MACE-MPA-0 (machine-learned potential) gives Ir2Ni (P-3m1) (+2% uniaxial strain along [11-20]) (remark: without LO-TO splitting) a highest zone-center phonon frequency of 221 cm-1.
PET-OMat-S (machine-learned potential) gives In4Al3Sb3As4 (R3m) (remark: without LO-TO splitting) a highest zone-center phonon frequency of 343 cm-1.
PET-MAD-S 1.6 (machine-learned potential) gives TaWMoP$_{3}$ (Cm, No. 8) a bulk modulus of 202 GPa.
r2SCAN predicts that ordered Hg$_{0.25}$Zn$_{0.75}$S$_{0.75}$Te$_{0.25}$ (P3m1, No. 156) has a volume of 23.3 Å³/atom.
r2SCAN+rVV10+SOC predicts that CaPdCu (Imma, No. 74) has a density of states within about 0.2 eV of the Fermi level of 0.286 states/eV per atom.
SevenNet-0+D3(BJ) (machine-learned potential) predicts that Bi$_{3}$AsO$_{4}$F$_{4}$ (P1, No. 1) has a shear modulus (Hill average) of 13.90 GPa, a Young's modulus (Hill average) of 35.31 GPa and a Poisson's ratio (Hill average) of 0.270.
PBEsol gives CdBe$_{3}$STe$_{3}$ (R3m, No. 160) a lowest optical phonon at the zone centre (negative if imaginary) of 66.99 cm⁻¹, a mean electronic relative permittivity of 7.587 and a long-wavelength refractive index (mean over directions) of 2.755.
HSE12s predicts that Rb$_{2}$KAu$_{3}$Bi$_{2}$ (R$\bar{3}$m, No. 166) has an elastic constant C13 of 11.25 GPa, an elastic constant C33 of 36.89 GPa, an elastic constant C44 of 6.94 GPa, a Poisson's ratio (Hill average) of 0.348, a longitudinal speed of sound in a polycrystal of 1.799 km/s and a transverse speed of sound in a polycrystal of 0.868 km/s.
HSE12s gives Nb$_{2}$V$_{3}$Al (R$\bar{3}$m, No. 166) an elastic constant C33 of 343.4 GPa, an elastic constant C44 of 85.68 GPa, a Poisson's ratio (Hill average) of 0.334, a longitudinal speed of sound in a polycrystal of 6.529 km/s, a transverse speed of sound in a polycrystal of 3.259 km/s and an elastic Debye temperature of 441.7 K.
MACE-MPA-0 (machine-learned potential) predicts that NiAlGe (P4/nmm, No. 129) has a bulk modulus of 113 GPa.
rev-vdW-DF2 gives TaNb$_{2}$Sb$_{3}$ (Imm2, No. 44) (remark: doubtful: it includes the strain energy of another functional's geometry) a formation energy of -0.09 eV/atom.
HSE06 gives ordered Sc$_{0.625}$Ga$_{0.375}$N (P4mm, No. 99) a formation energy of -1.30 eV/atom.